Computed values

rhombohedral La6IrO12 (R-3, #148) by Boltzmann equation in r2SCAN (remark: without scattering by spins) -> r2SCAN anisotropy ratio (max/min) of the lattice thermal conductivity κL at 300 K 1.3, minimum over directions of the r2SCAN lattice thermal conductivity (LTC) at 300 K 3.71 W m-1 K-1, direction-averaged lattice contribution to the thermal conductivity at 300 K from Boltzmann transport theory at the r2SCAN level 4.03 W m-1 K-1